| Compound | Symmetry | Case | Functional | Result |
|---|---|---|---|---|
| Ba<sub>2</sub>ScNbO<sub>6</sub> | Pmm2 | +2.4% (010) biaxial strain, out-of-plane dimension fixed | GGA-PBEsol | energy relative to the unstrained cell 14.74 meV/atom; mean in-plane stress, positive in tension 6.812 GPa |
| BaSrTi<sub>2</sub>O<sub>6</sub> (BST50) | Fm-3m | +1% isotropic strain within the (001) plane | MACE-MPA-0 (machine-learned potential) | energy relative to the unstrained cell 2.510 meV/atom; mean in-plane stress, positive in tension 3.105 GPa |
| trigonal GST-147 | - | +2.4% (0001) biaxial strain, out-of-plane dimension fixed | rVV10 | energy relative to the unstrained cell 10.57 meV/atom; mean in-plane stress, positive in tension 2.019 GPa |
| ordered Sn<sub>0.2</sub>Ge<sub>0.1</sub>Si<sub>0.7</sub> | Imm2 | strained +1.5% in shear between [001] and [100] | GFN1-xTB (tight binding) | energy relative to the unstrained cell 0.610 meV/atom; shear stress 0.554 GPa |
| CdI2-type hafnium disulphide | - | +2.4% (0001) biaxial strain, out-of-plane dimension fixed | DFT-LDA | energy relative to the unstrained cell 12.27 meV/atom; mean in-plane stress, positive in tension 3.936 GPa |
| ZrTa<sub>4</sub>C<sub>5</sub> | R-3m | -2% isotropic strain within the (0001) plane | SevenNet-l3i5 (machine-learned potential) | energy relative to the unstrained cell 14.29 meV/atom; mean in-plane stress, positive in tension -10.06 GPa |
| BiFe<sub>2</sub>SbO<sub>6</sub> | Cm | -2% isotropic strain within the (100) plane | SevenNet-0 (machine-learned potential) | energy relative to the unstrained cell 4.320 meV/atom; mean in-plane stress, positive in tension -2.524 GPa |
| ordered HgS<sub>0.5</sub>Te<sub>0.5</sub> | P3m1 | +2% (0001) biaxial strain, out-of-plane dimension fixed | DFT-LDA | energy relative to the unstrained cell 8.076 meV/atom; mean in-plane stress, positive in tension 2.169 GPa |